Simulation summary

Calculations on a sheet of HfPt2S6 in R-3 (3 layers) with vdW-DF3-opt1 yield a calculated lowest direct bandgap of 1.325 eV.